Calculated properties

Calculations on the bcc-W(110)/B1-TiN(001)/bcc-W(110) trilayer with 6 atomic layers of TiN (bottom/middle/top, surface cell ratio 15:12:15, ε_max = 2.2%, in-plane rotation of close-packed rows between adjacent crystals 8° (lower interface), 8° (upper interface)) with r2SCAN (remark: an idealized interface) yield a net Bader charge per area of the lower W of 0.7 e/nm², a net Bader charge per area of the TiN of -1.5 e/nm² and a net Bader charge per area of the upper W of 0.7 e/nm².